First-principles data

According to HSE06, an O vacancy with added NH near the interface of amorphous Al2O3 on bixbyite In2O3(001) (0.0 Å deep in bixbyite-phase In2O3, relative to interface 1) (remark: one site in one model; a metastable level; the glass itself may hold the carrier; involves a charge at which the stack's own anions bond to each other; this method missed its lab check) has an ε(+2/+1) relative to the valence band maximum of bixbyite In2O3 of 0.89 eV.